1. austenitic Ni₂MnGa: r²SCAN mean atomic volume 12 Å^3/atom
2. CoPt₂Ni (P3m1, No. 156), +1.5% (0001) biaxial strain: EAM (force field) mean atomic volume 13 Å^3/atom